Computed values

- SrHOI (P63mc): DD-RSH-CAM calculated widest band gap in the vicinity of the Fermi level 5.896 eV, calculated E_gap (HOMO-LUMO) 5.896 eV
- hexagonal hafnium gallium nitride (Hf2GaN) (P63/mmc), (10-10) surface, 11.0 Å thin film: HSE electronic density of states near the Fermi level (within about 0.2 eV) 0.342 states/eV per atom
- CdAl4P4S (Cm): HSE photon energy at which the absorption coefficient reaches 10 μm⁻¹ 4.021 eV, reflectivity at 589 nm 22.10 %, optical constant n at 589 nm 2.774, extinction coefficient k at 589 nm 0.000, optical constant n at 193 nm 2.178, extinction coefficient k at 193 nm 2.765
- tetragonal CaLa2In9 intermetallic (P4/mmm), neutral vacant In site (Va_In) (site 4 of 4), supercell size: 24 atoms: GGA-PBEsol electronic density of states near the Fermi level (within about 0.4 eV) 0.533 states/eV per atom